First-principles data

When a Ga atom (neighbours O at 1.86, 1.87, 1.92 and 1.93 Å; nearest metal Zn at 2.98 Å; 2.33 Å from the defect) at an O vacancy (charge +2; the missing O was bonded to 2 Ga and 1 Zn; nearest metals Ga at 2.3 Å, Zn at 2.6 Å, Ga at 3.0 Å, Ga at 3.4 Å and Zn at 3.4 Å) in amorphous InGaZnO4 is calculated with LAK on r2SCAN geometries (remark: such values missed their lab check; a learned potential made the glass), the ⁷¹Ga quadrupolar coupling constant C_Q is 51.7 MHz and the quadrupolar asymmetry parameter η_Q is 0.29.